DFT results

- hexagonal ordered Ti2CGe0.5Sn0.5 (P-6m2, #187): DFT-PBEsol bulk modulus B 158 GPa
- tetragonal BaScTe2F (P4/mmm, #123): PET-MAD-S 1.6 (machine-learned potential) cell volume per atom 28.6 Å³ per atom
- orthorhombic Cd3BeSeTe3 (Pmm2, #25): PET-OMAD-S (machine-learned potential) cell volume per atom 29.3 Å³ per atom
- rhombohedral LiAuH2 (R-3m, #166), uniaxially strained by -3% along [11-20], zero transverse strain: vdW-DF2 (remark: without LO-TO splitting) highest Γ-point phonon frequency 1910 cm-1
- monoclinic Pb2HfGeN4 (Cm, #8): DFT-r2SCAN cell volume per atom 16.3 Å³ per atom
- Ga4P3As (P3m1): DFT-PBEsol wavenumber of the lowest-lying optical phonon at the Brillouin zone centre (negative if imaginary) 54.13 cm-1
- trigonal BaCoSiO6 (P312, #149), lattice fixed to that of BaIrSiO6: PBEsol+SOC magnetic moment per atom 0.33 μB/atom
- hexagonal W2GaC (P6_3/mmc, #194): DFT (LDA) average DOS within approximately ±0.2 eV of the Fermi level 0.519 states/eV per atom
- tetragonal CoNb (P4/mmm, #123): PET-OMat-S (machine-learned potential) maximum zone-centre phonon frequency ω_max of the modelled cell 256.2 cm-1
- cubic TaPtGa (F-43m, #216): DFT-PBEsol (remark: without LO-TO splitting) highest Γ-point phonon frequency 201 cm-1
- AuInTe4 (C2/m): optB86b-vdW (remark: doubtful: it includes the strain energy of another functional's geometry) heat of formation -0.10 eV/atom
- HfAgZn2 (F-43m): DFT-HSE06 wavenumber of the lowest-lying optical phonon at the Brillouin zone centre (negative if imaginary) 126.9 cm-1
- orthorhombic Au3Ag4 (Immm, #71): DFT-r2SCAN (remark: without LO-TO splitting) highest Γ-point phonon frequency 151 cm-1
- tetragonal Mg6LaTi (P4/mmm, #123): LDA+SOC (remark: not the ground state) average DOS within approximately ±0.2 eV of the Fermi level 0.744 states/eV per atom, largest single-site spin moment (m_max) 0.002 Bohr magnetons
- MgYPdCu (F-43m): PET-OMAD-S (machine-learned potential) cell volume per atom 18.2 Å³ per atom
- tetragonal AuCuGa4 (P4/mmm, #123): DFT-PBEsol bulk modulus B 88 GPa